Mg2SeTe in R3m, Bi-for-Se substitution (Bi_Se), 1 out of 16 by GW (G0W0@r²SCAN) -> calculated E_LUMO − E_HOMO 1.640 eV
K2AuCoO4 in Pm by GGA-PBEsol -> calculated E_LUMO − E_HOMO 0.229 eV
La2FeAlO6 in R-3, neutral H interstitial (H_i), 40 atoms per supercell by DD-RSH-CAM (remark: not the ground state) -> calculated E_LUMO − E_HOMO 2.588 eV, net magnetic moment of the simulation cell (spin only) 19 μB, maximum atom-resolved spin moment 4.366 μB
C40 WSi2, Cu-for-W substitution (Cu_W), 1 out of 9 by HSE06 hybrid DFT -> calculated E_LUMO − E_HOMO 0.000 eV
SnBi4S7 in P-3m1, P-for-S substitution (P_S) (site 2 of 4), 1 out of 21 by HSE06 hybrid DFT -> calculated E_LUMO − E_HOMO 0.361 eV, net magnetic moment of the simulation cell (spin only) 1 μB, maximum atom-resolved spin moment 0.202 μB
W2STe3 in P-3m1 by vdW-DF3-opt2 -> calculated E_LUMO − E_HOMO 0.000 eV
chalcopyrite CuBSe2, Fe-for-B substitution (Fe_B), 1 out of 10 by HSE06 hybrid DFT -> calculated E_LUMO − E_HOMO 1.032 eV, net magnetic moment of the simulation cell (spin only) 5 μB, maximum atom-resolved spin moment 3.761 μB
Sn7Ge9 in P3m1 by HSE06 hybrid DFT -> calculated E_LUMO − E_HOMO 0.042 eV
In2Ga3Sb5 in I-4m2 by r2SCAN meta-GGA -> calculated E_LUMO − E_HOMO 0.120 eV
Pb7SnS8 in P4/mmm, As-for-S substitution (As_S) (site 3 of 4), 1 out of 16 by HSE06 hybrid DFT -> calculated E_LUMO − E_HOMO 0.000 eV
beta-HgS in F-43m, Cl substituting for S, 1 in 16 by vdW-DF-cx -> calculated E_LUMO − E_HOMO 0.000 eV
BaPt2P3 in P2_1/c, Ag-for-Pt substitution (Ag_Pt) (site 2 of 3), 1 out of 8 by MGGAC -> calculated E_LUMO − E_HOMO 0.000 eV